Simulation summary

Compound	Theory	Remark	Result
single Cu adatom on the Cu_0.75Co_0.25 surface alloy on Cu(100) (alloyed in the top layer only)	transition-state theory on RPBE with PBEsol's prefactor	not checked against measurements; the added element's arrangement is assumed	hopping rate per path in the easiest direction at 25 °C 640 s⁻¹; hopping rate per path in the easiest direction at 100 °C 58000 s⁻¹; hopping rate per path in the easiest direction at 250 °C 1e+07 s⁻¹; hopping rate per path in the easiest direction at 400 °C 1.8e+08 s⁻¹
single Ru adatom on the W(110) surface alloy with 25 at.% Co in the outermost layer	transition-state theory on RPBE with PBEsol's prefactor	not checked against measurements; the added element's arrangement is assumed	hopping rate per path in the easiest direction at 25 °C 0.0047 s⁻¹; hopping rate per path in the easiest direction at 100 °C 4.2 s⁻¹; hopping rate per path in the easiest direction at 250 °C 9900 s⁻¹; hopping rate per path in the easiest direction at 400 °C 730000 s⁻¹
single Mo adatom on the Mo_0.75Sn_0.25 surface alloy on Mo(110) (alloyed in the top layer only)	transition-state theory on PBEsol with r²SCAN+rVV10's prefactor	not checked against measurements; the added element's arrangement is assumed	hopping rate per path in the easiest direction at 25 °C 6.9e-16 s⁻¹; hopping rate per path in the easiest direction at 100 °C 2.6e-10 s⁻¹; hopping rate per path in the easiest direction at 250 °C 0.00060 s⁻¹; hopping rate per path in the easiest direction at 400 °C 2.0 s⁻¹
single zinc adatom on a bare TiN(100) surface	transition-state theory on RPBE with r²SCAN+rVV10's prefactor	the same calculation in r2SCAN+rVV10 missed its lab check on barriers; the program warned about an electronic state; only a scale, as the barrier is under 3 kT	hopping rate per path in the easiest direction at 25 °C 3.9e+11 s⁻¹; hopping rate per path in the easiest direction at 100 °C 4.4e+11 s⁻¹; hopping rate per path in the easiest direction at 250 °C 5.2e+11 s⁻¹; hopping rate per path in the easiest direction at 400 °C 5.7e+11 s⁻¹
a single Pt adatom on Ta(110)	transition-state theory on r²SCAN+rVV10	this method missed its lab check on barriers	hopping rate per path in the easiest direction at 25 °C 5.9 s⁻¹; hopping rate per path in the easiest direction at 100 °C 1100 s⁻¹; hopping rate per path in the easiest direction at 250 °C 410000 s⁻¹; hopping rate per path in the easiest direction at 400 °C 1.1e+07 s⁻¹
a single Cu adatom on two layers of pseudomorphic Ir on Rh(111)	transition-state theory on PBEsol	not checked against measurements; the added element's arrangement is assumed	hopping rate per path in the easiest direction at 25 °C 5.6e+09 s⁻¹; hopping rate per path in the easiest direction at 100 °C 1.8e+10 s⁻¹; hopping rate per path in the easiest direction at 250 °C 7.2e+10 s⁻¹
isolated Cu adatom on H-covered Ru(0001) (1 ML H, fcc sites)	transition-state theory on rev-vdW-DF2 with r²SCAN+rVV10's prefactor	the same calculation in r2SCAN+rVV10 missed its lab check on barriers	hopping rate per path in the easiest direction at 25 °C 1.2e+08 s⁻¹; hopping rate per path in the easiest direction at 100 °C 9.2e+08 s⁻¹; hopping rate per path in the easiest direction at 250 °C 8.9e+09 s⁻¹; hopping rate per path in the easiest direction at 400 °C 3.1e+10 s⁻¹
Rh adatom on bare WC(0001), W-terminated	transition-state theory on rev-vdW-DF2 with r²SCAN+rVV10's prefactor	the same calculation in r2SCAN+rVV10 missed its lab check on barriers	hopping rate per path in the easiest direction at 25 °C 16 s⁻¹; hopping rate per path in the easiest direction at 100 °C 3100 s⁻¹; hopping rate per path in the easiest direction at 250 °C 1.3e+06 s⁻¹; hopping rate per path in the easiest direction at 400 °C 3.8e+07 s⁻¹